With PBE+D3(BJ), we obtain for monoclinic BiAsSb6Se12 (#6) a formation energy referenced to the R3m phases of BiSb3Se6 and AsSb3Se6 of -0.044 meV/atom.